a calculation of effective masses (r2SCAN on HSE06+D3's structure, without spin-orbit coupling) gives ZrTiS4 in P2/m an energy separation between the VBM and the opposite-spin valence band edge of 0.00 eV.